Computed values

Within r2SCAN, Sc5IrIn4 (P4/mmm) (-0.5% biaxial strain in the (001) plane) is found to have a near-Fermi-level density of states (DOS, window half-width ≈ 0.2 eV) of 0.791 states/eV per atom, a strain energy per atom of 0.216 meV/atom and an avg. in-plane stress (+ = tension) of -0.122 GPa.